{"formula": "hexagonal Sr3CrN3", "sg": "P63/m, No. 176", "xc": "PW91", "D(E) averaged from about 0.4 eV below to about 0.4 eV above EF [states/eV per atom]": 0.261}
{"formula": "SrAuSi3", "sg": "I4mm", "case": "(100) surface, 4.5 Å film", "xc": "DFT (r2SCAN)", "E_vac − EF [eV]": 4.07}
{"formula": "cubic Ni2AuSn", "sg": "Fm-3m, No. 225", "case": "neutral Ni-on-Sn antisite defect, supercell size: 32 atoms", "xc": "PW91", "D(E) averaged from about 0.4 eV below to about 0.4 eV above EF [states/eV per atom]": 0.680}
{"formula": "ZnIn2S4", "case": "sheet, under +1.2% of biaxial strain in its plane", "xc": "PBE+D3(BJ)", "a-axis lattice constant [Å]": 3.962, "vertical distance between the top and bottom atoms [Å]": 9.254}